Calculated properties

| crystal | system | theory | result |
|---|---|---|---|
| the fifth transition state in the aqueous cleavage of the Si-N bond of SiF3-NHSiH3 (a cluster model of silicon nitride) by water (helped by H3PO4) | 3 further explicit waters, etchant at 1 mol/L, associative path; at this point: Si-O breaks | B3LYP-D4/C-PCM | silicon–nitrogen separation along the bond to the leaving group 1.883 Å; absolute value of the imaginary frequency 47 cm^-1 |
| the first transition state in the aqueous cleavage of the Si-N bond of Si(NHSiH3)3-NH2 (a cluster model of silicon nitride) by NH2OH (by its O) | 3 further explicit waters, etchant at 1 mol/L, associative path; at this point: Si-O forms | B3LYP-D4/C-PCM | silicon–nitrogen separation along the bond to the leaving group 1.832 Å; absolute value of the imaginary frequency 87 cm^-1; r(Si–O, forming) 2.586 Å; forming bond–leaving group bond angle 73 degrees |
| transition state of the gas-phase reaction Si(CH3)2(N(CH3)2)2 + Si(OCH3)(OSiH3)3 → Si(CH3)2(OCH3)(N(CH3)2) + Si(OSiH3)3(N(CH3)2) | singlet path; second reactant: a molecular model of a methoxy group; surface modeled: silica | ωB97X-D3(BJ) | length of the developing silicon–nitrogen bond 1.84 Å; Mayer bond index for the forming Si-N bond 0.81 |
| gaseous Si(NMe2)(OEt)⁺ | doublet, cation of: (dimethylamido)(ethoxo)silicon | ωB97X-D3(BJ) | d(Si–N) 1.645 Å; d(Si–O) 1.578 Å; N-Si-O bond angle 118 degrees |
| third transition state in the aqueous cleavage of the Si-N bond of Si(OH)3-NHSiH3 (a cluster model of silicon nitride) by F⁻ | 1 further explicit water, etchant at 1 mol/L, associative path; at this point: Si-N breaks and H transfer | B3LYP-D4/C-PCM | silicon–nitrogen separation along the bond to the leaving group 2.049 Å; absolute value of the imaginary frequency 588 cm^-1 |
| third intermediate in the aqueous cleavage of the Si-N bond of Si(NH2)2(OH)-NHSiH3 (a cluster model of silicon nitride) by water (helped by F⁻) | 3 further explicit waters, etchant at 1 mol/L, associative path; at this point: adduct | B3LYP-D4/C-PCM | silicon–nitrogen separation along the bond to the leaving group 1.994 Å |
| first intermediate in the aqueous cleavage of the Si-N bond of Si(NH2)3-N(SiH3)2 (a cluster model of silicon nitride) by HF with H3PO4 | 3 further explicit waters, etchant at 1 mol/L, its parts already together, associative path; at this point: adduct | B3LYP-D4/C-PCM | silicon–nitrogen separation along the bond to the leaving group 1.745 Å; new-bond length d(Si–F) 1.736 Å; ∠(new ligand–central atom–leaving group) 93 degrees |
| the fourth intermediate in the aqueous cleavage of the Si-N bond of Si(NH2)3-NHSi(CH3)3 (a cluster model of SiCN) by water (helped by H3PO4) | 3 further explicit waters, etchant at 1 mol/L, associative path; at this point: adduct | B3LYP-D4/C-PCM | silicon–nitrogen separation along the bond to the leaving group 1.758 Å |
| transition state 3 for aqueous-phase rupture of the Si–N bond by H₂O with NH$_3$ assistance in a Si(OH)$_3$-NH$_2$ cluster representing silicon nitride | 3 further explicit waters, etchant at 1 mol/L, associative path; at this point: Si-N breaks | B3LYP-D4/C-PCM | silicon–nitrogen separation along the bond to the leaving group 2.545 Å; absolute value of the imaginary frequency 125 cm^-1 |
| second transition state of attack by aqueous HF with H$_3$O⁺ on the SiCN model cluster Si(CH$_3$)$_2$(NH$_2$)-NHSiH$_3$ (Si–N cleavage pathway) | 3 further explicit waters, etchant at 1 mol/L, its parts already together, associative path; at this point: H transfer | B3LYP-D4/C-PCM | silicon–nitrogen separation along the bond to the leaving group 1.818 Å; absolute value of the imaginary frequency 798 cm^-1 |
| the third transition state in the aqueous cleavage of the Si-N bond of Si(NH2)F2-N(SiH3)2 (a cluster model of silicon nitride) by HF | 3 further explicit waters, etchant at 1 mol/L, associative path; at this point: 3 H transfers | B3LYP-D4/C-PCM | silicon–nitrogen separation along the bond to the leaving group 1.879 Å; absolute value of the imaginary frequency 490 cm^-1 |
| the fifth transition state in the aqueous cleavage of the Si-N bond of Si(NH2)3-N(SiH3)2 (a cluster model of silicon nitride) by H2SO4 | 3 further explicit waters, etchant at 1 mol/L, its parts already together, associative path; at this point: 2 H transfers | B3LYP-D4/C-PCM | silicon–nitrogen separation along the bond to the leaving group 1.993 Å; absolute value of the imaginary frequency 956 cm^-1 |